First-principles data

trigonal CeCoF$_6$K [#163] | r2SCAN+U | nearest neighbours (Co–F): 2.06 Å | nearest neighbours (Ce–F): 2.32 Å | nearest neighbours (K–F): 2.65 Å
orthorhombic Cs$_3$S$_4$W [#62] | r2SCAN+rVV10 | energy above hull: 0.0 meV/atom | cohesive energy: 4.10 eV/atom | density: 4.27 g/cm³ | formation energy with spin-orbit coupling: -1.217 eV/atom
orthorhombic B$_4$FeZr [#55] | DFT-r2SCAN | resistivity times mean free path along worst axis: 37.9 ×10⁻¹⁶ Ω m²
tetragonal Al$_2$MnNi [#123] | DFT-r2SCAN | quadrupole coupling size (Ni): 5.43 MHz | highest NQR line (Ni): 2.72 MHz | field gradient Vzz (Al): -0.39 ×10²¹ V/m² | field gradient's asymmetry (Al): 0.00 | quadrupole coupling size (Al): 1.37 MHz | highest NQR line (Al): 0.410 MHz
Ca2CuRhO6 [P21/c] | DFT-r2SCAN | nearest neighbours (Rh–O): 1.94 Å | nearest neighbours (Cu–O): 1.98 Å | nearest neighbours (Ca–O): 2.30 Å
TaAl2 [Pnma] | DFT-r2SCAN | states at the Fermi level: 0.42 per eV per atom
cubic HfP$_4$Zr$_3$ [#221] | DFT-r2SCAN | mean Bader basin volume (Hf): 13.5 Å³ | mean Bader basin volume (Zr): 13.4 Å³ | mean Bader basin volume (P): 23.2 Å³
CsK2AlF6 [P21/c] | r2SCAN shifted to the HSE06 gap | refractive index at long wavelengths: 1.42 | electronic permittivity: 2.00 | refractive index at 589 nm: 1.42 | birefringence at long wavelengths: 0.005 | birefringence at 589 nm: 0.005 | Abbe number: 110
CeMnPuO6 [P42nm] | r2SCAN+U | volume: 13.9 Å³/atom
tetragonal B$_2$Fe$_5$Nb$_2$Si [#127] | DFT-r2SCAN | interband ε2 (3 eV): 25 | interband ε2 (5 eV): 12
monoclinic F$_4$MnRb [#14] | r2SCAN+U | effective density of valence states at 300 K: 2.1e+20 per cm³ | distance to the next valence band of its spin: 0.43 eV | distance to the valence top of the other spin: 2.31 eV
tetragonal Al$_2$CO [#115] | DFT-r2SCAN | formation energy: -1.41 eV/atom